RbICl₄ (C2/c) by r²SCAN+rVV10 → electron density-of-states effective mass 6.82 m0, minimum directional electron effective mass 1.30 m0, m*_e along the heaviest axis 8.94 m0, splitting between the lowest and next conduction bands at the conduction band minimum 0.17 eV, m*_DOS,h 8.00 m0, smallest principal effective mass of holes 2.95 m0
HgSn₂S₅ (P2₁/m) by r²SCAN+rVV10 → electron density-of-states effective mass 1.09 m0, minimum directional electron effective mass 0.56 m0, m*_e along the heaviest axis 0.91 m0, splitting between the lowest and next conduction bands at the conduction band minimum 0.71 eV, m*_DOS,h 2.06 m0, smallest principal effective mass of holes 0.38 m0